Relaxed structures from a DFT study of atomic P adsorbed on Al/Cu-terminated η2-CuAl(001) (axes b < c < a)

They can include metastable forms and reference structures, such as a clean host or a free molecule. Learned potentials proposed many of the starting structures, and made any amorphous part.

A slab (Al60Cu55P), relaxed in rev-vdW-DF2 with the first 80 atoms held:
116
Lattice="11.861 0 0 -5.7262 10.3872 0 0 0 25" pbc="T T F"
Al 3.222 1.439 6
Cu 5.719 1.651 6.026
Al -0.295 3.516 6
Cu 2.202 3.728 6.026
Al 8.048 5.594 6
Cu -1.315 5.806 6.026
Al 4.531 7.671 6
Cu 7.028 7.883 6.026
Al 1.013 9.749 6
Cu 3.511 9.961 6.026
Al 8.217 1.863 6.053
Al 4.699 3.94 6.053
Al 1.182 6.018 6.053
Al -2.335 8.095 6.053
Al 6.008 10.173 6.053
Cu 1.074 1.818 7.314
Cu 9.417 3.895 7.314
Cu 5.9 5.973 7.314
Cu 2.382 8.05 7.314
Cu -1.135 10.128 7.314
Cu 10.333 1.429 7.399
Cu 6.815 3.507 7.399
Cu 3.298 5.584 7.399
Cu -0.219 7.662 7.399
Cu -3.737 9.739 7.399
Al 5.745 1.694 8.638
Al 2.228 3.772 8.638
Al -1.29 5.849 8.638
Al 7.054 7.926 8.638
Al 3.536 10.004 8.638
Al 2.954 0.985 8.86
Al -0.563 3.063 8.86
Al 7.78 5.14 8.86
Al 4.263 7.217 8.86
Al 0.745 9.295 8.86
Al 0.163 0.276 9.083
Al 8.507 2.353 9.083
Al 4.989 4.431 9.083
Al 1.472 6.508 9.083
Al -2.046 8.586 9.083
Cu 7.436 0.541 10.321
Cu 3.919 2.618 10.321
Cu 0.401 4.696 10.321
Cu -3.116 6.773 10.321
Cu 5.227 8.851 10.321
Cu 4.834 0.152 10.406
Cu 1.317 2.229 10.406
Cu -2.201 4.307 10.406
Cu 6.143 6.384 10.406
Cu 2.625 8.462 10.406
Al 9.552 0.107 11.668
Cu 0.189 0.319 11.694
Al 2.686 0.531 11.72
Al 6.035 2.185 11.668
Cu 8.532 2.397 11.694
Al -0.832 2.608 11.72
Al 2.517 4.262 11.668
Cu 5.015 4.474 11.694
Al 7.512 4.686 11.72
Al -1 6.34 11.668
Cu 1.497 6.551 11.694
Al 3.995 6.763 11.72
Al -4.518 8.417 11.668
Cu -2.02 8.629 11.694
Al 0.477 8.841 11.72
Cu 7.404 0.486 12.982
Cu 3.886 2.564 12.982
Cu 0.369 4.641 12.982
Cu -3.148 6.718 12.982
Cu 5.195 8.796 12.982
Cu 4.802 0.097 13.067
Cu 1.284 2.175 13.067
Cu -2.233 4.252 13.067
Cu 6.111 6.33 13.067
Cu 2.593 8.407 13.067
Al 0.214 0.362 14.305
Al 8.557 2.44 14.305
Al 5.04 4.517 14.305
Al 1.523 6.595 14.305
Al -1.995 8.672 14.305
Al 5.769 1.774 14.519
Al 2.277 3.839 14.528
Al -1.255 5.925 14.528
Al 7.112 7.986 14.519
Al 3.534 10.001 14.574
Al 4.314 7.22 14.734
Al 0.722 9.341 14.734
Al 2.974 1.032 14.759
Al -0.523 3.13 14.757
Al 7.811 5.18 14.758
Cu 10.253 1.295 15.939
Cu 7.655 0.937 16.051
Cu 6.739 3.345 16.104
Cu 3.206 5.448 16.086
Cu -0.293 7.515 16.086
Cu 5.468 9.234 16.05
Cu -3.842 9.594 16.105
Cu 4.171 3.046 16.18
Cu 0.652 5.121 16.186
Cu -2.863 7.2 16.18
Al 5.406 5.158 17.114
Al 1.908 7.246 17.149
Al -1.61 9.302 17.114
Cu 4.345 7.412 17.25
Cu 0.876 9.461 17.25
Al 0.532 0.886 17.325
Cu 3.028 1.121 17.273
Al 5.534 1.305 17.31
Al 8.863 2.969 17.328
Cu -0.481 3.201 17.268
Al 1.979 3.334 17.284
Cu 7.864 5.27 17.272
Al -1.553 5.419 17.283
Al 6.815 7.553 17.31
Al 3.393 9.762 17.479
P 10.266 1.308 18.491

A slab (Al60Cu55P), relaxed in rev-vdW-DF2 with the first 80 atoms held:
116
Lattice="11.861 0 0 -5.7262 10.3872 0 0 0 25" pbc="T T F"
Al 3.222 1.439 6
Cu 5.719 1.651 6.026
Al -0.295 3.516 6
Cu 2.202 3.728 6.026
Al 8.048 5.594 6
Cu -1.315 5.806 6.026
Al 4.531 7.671 6
Cu 7.028 7.883 6.026
Al 1.013 9.749 6
Cu 3.511 9.961 6.026
Al 8.217 1.863 6.053
Al 4.699 3.94 6.053
Al 1.182 6.018 6.053
Al -2.335 8.095 6.053
Al 6.008 10.173 6.053
Cu 1.074 1.818 7.314
Cu 9.417 3.895 7.314
Cu 5.9 5.973 7.314
Cu 2.382 8.05 7.314
Cu -1.135 10.128 7.314
Cu 10.333 1.429 7.399
Cu 6.815 3.507 7.399
Cu 3.298 5.584 7.399
Cu -0.219 7.662 7.399
Cu -3.737 9.739 7.399
Al 5.745 1.694 8.638
Al 2.228 3.772 8.638
Al -1.29 5.849 8.638
Al 7.054 7.926 8.638
Al 3.536 10.004 8.638
Al 2.954 0.985 8.86
Al -0.563 3.063 8.86
Al 7.78 5.14 8.86
Al 4.263 7.217 8.86
Al 0.745 9.295 8.86
Al 0.163 0.276 9.083
Al 8.507 2.353 9.083
Al 4.989 4.431 9.083
Al 1.472 6.508 9.083
Al -2.046 8.586 9.083
Cu 7.436 0.541 10.321
Cu 3.919 2.618 10.321
Cu 0.401 4.696 10.321
Cu -3.116 6.773 10.321
Cu 5.227 8.851 10.321
Cu 4.834 0.152 10.406
Cu 1.317 2.229 10.406
Cu -2.201 4.307 10.406
Cu 6.143 6.384 10.406
Cu 2.625 8.462 10.406
Al 9.552 0.107 11.668
Cu 0.189 0.319 11.694
Al 2.686 0.531 11.72
Al 6.035 2.185 11.668
Cu 8.532 2.397 11.694
Al -0.832 2.608 11.72
Al 2.517 4.262 11.668
Cu 5.015 4.474 11.694
Al 7.512 4.686 11.72
Al -1 6.34 11.668
Cu 1.497 6.551 11.694
Al 3.995 6.763 11.72
Al -4.518 8.417 11.668
Cu -2.02 8.629 11.694
Al 0.477 8.841 11.72
Cu 7.404 0.486 12.982
Cu 3.886 2.564 12.982
Cu 0.369 4.641 12.982
Cu -3.148 6.718 12.982
Cu 5.195 8.796 12.982
Cu 4.802 0.097 13.067
Cu 1.284 2.175 13.067
Cu -2.233 4.252 13.067
Cu 6.111 6.33 13.067
Cu 2.593 8.407 13.067
Al 0.214 0.362 14.305
Al 8.557 2.44 14.305
Al 5.04 4.517 14.305
Al 1.523 6.595 14.305
Al -1.995 8.672 14.305
Al 5.768 1.783 14.516
Al 2.274 3.829 14.52
Al -1.262 5.917 14.52
Al 7.12 7.99 14.516
Al 3.565 10.053 14.542
Al 2.983 1.028 14.751
Al -0.53 3.119 14.759
Al 7.803 5.186 14.751
Al 4.301 7.281 14.806
Al 0.782 9.359 14.806
Cu 3.213 5.442 16.033
Cu -0.304 7.519 16.033
Cu 7.674 0.972 16.114
Cu 10.261 1.309 16.07
Cu 6.721 3.373 16.082
Cu 0.629 5.083 16.147
Cu 5.489 9.268 16.114
Cu -3.809 9.592 16.082
Cu 4.179 3.052 16.192
Cu -2.864 7.211 16.192
Al 0.593 0.973 17.136
Al 8.908 3.068 17.136
Al 5.369 5.168 17.145
Al -1.585 9.275 17.145
Cu 3.071 1.119 17.258
Al 5.55 1.283 17.317
Cu -0.48 3.206 17.281
Al 2.006 3.379 17.31
Cu 7.84 5.308 17.258
Al -1.528 5.466 17.31
Al 1.742 6.967 17.277
Al 6.786 7.557 17.317
Cu 4.263 7.415 17.361
Cu 0.917 9.392 17.361
Al 3.452 9.862 17.361
P 2.579 8.385 18.915
